Task: estimate the DFT-PBEsol result for orthorhombic Mn-Ga compound Mn₅Ga (Cmmm) ((001) biaxial strain, ε = +0.5%).
Answer: lattice constant a 3.836 Å, unit cell dimension b 9.201 Å, lattice parameter c 3.800 Å, D_calc 8.529 g/cm^3, nearest-neighbor distance averaged over all atoms 2.381 Å and shortest bond length from Ga to its first coordination sphere 2.508 Å

Task: estimate the r²SCAN+rVV10 result for Mn2Cl2BrI (R3m) (+0.5% uniaxial strain along [0001]).
Answer: lattice constant a 3.847 Å, lattice parameter c 37.00 Å, D_calc 4.073 g/cm^3, nearest-neighbor distance averaged over all atoms 2.639 Å, shortest bond length from I to its first coordination sphere 2.852 Å and longest center-to-vertex distance in the I coordination polyhedron 2.852 Å

Q: What does DFT-r2SCAN give for hexagonal Sb₃Se₃O (P6₃/m)?
A: The lattice constant a is 8.483 Å, the lattice parameter c is 5.966 Å, the D_calc is 5.522 g/cm^3 and the nearest-neighbor distance averaged over all atoms is 2.412 Å.

Q: What does DFT-r2SCAN give for triclinic Ta-Nb compound Ta₄Nb₇ (P1̄) (at a pressure of 12 GPa)?
A: The lattice constant a is 2.814 Å, the unit cell dimension b is 7.050 Å, the lattice parameter c is 9.580 Å, the D_calc is 12.19 g/cm^3, the nearest-neighbor distance averaged over all atoms is 2.784 Å and the shortest bond length from Ta to its first coordination sphere is 2.786 Å.

Task: estimate the DFT-PBEsol result for monoclinic Fe-Co-Pt compound FeCo₂Pt₃ (Cm).
Answer: lattice constant a 4.654 Å, unit cell dimension b 2.679 Å, lattice parameter c 12.74 Å, D_calc 15.87 g/cm^3, nearest-neighbor distance averaged over all atoms 2.507 Å and cell angle beta (conventional cell) 90.50 °

Task: estimate the r²SCAN+D3(BJ) result for triclinic C₁₂H₁₀CuN₁₂ (P1̄).
Answer: lattice constant a 6.250 Å, unit cell dimension b 7.076 Å, lattice parameter c 9.205 Å, D_calc 1.768 g/cm^3, nearest-neighbor distance averaged over all atoms 1.168 Å and shortest bond length from H to its first coordination sphere 1.009 Å

Q: What does DFT-r2SCAN give for monoclinic magnesium manganese mercury telluride (MgMn₂Hg₂Te₅) (Cm) (spin polarization neglected)?
A: The lattice constant a is 14.56 Å, the unit cell dimension b is 4.504 Å, the lattice parameter c is 10.63 Å, the D_calc is 6.489 g/cm^3 and the nearest-neighbor distance averaged over all atoms is 2.598 Å.

Q: What does DFT-r2SCAN give for rhombohedral Ga₂NAs (R3m)?
A: The lattice constant a is 3.594 Å, the lattice parameter c is 17.99 Å, the D_calc is 5.651 g/cm^3, the nearest-neighbor distance averaged over all atoms is 2.095 Å, the shortest bond length from N to its first coordination sphere is 1.951 Å and the longest center-to-vertex distance in the N coordination polyhedron is 2.143 Å.